Computed values

Ba4Ta2O9 (P63/m, no. 176); mBJ; calculated largest energy gap near the Fermi level: 5.423 eV; calculated gap between the highest occupied and lowest unoccupied levels: 5.423 eV